DFT results

When trigonal S5Se2Sn2TeZr2 in No. 156 (periodic 2/2 multilayer) is calculated with rev-vdW-DF2, the DOS near E_F (about ±0.4 eV) is 0.223 states/eV per atom.